Computed values

HSE06 gives tetragonal ZrPd5In (P4/mmm) a bulk modulus of 142 GPa.

PET-OMat-S (machine-learned potential) gives tetragonal Ti6CoZn (I4/mmm) a bulk modulus of 116 GPa.

LDA gives KIrS2 (P-3m1) a bulk modulus of 84 GPa.

HSE06 predicts that orthorhombic SrIrNi (Imma) has a bulk modulus of 118 GPa.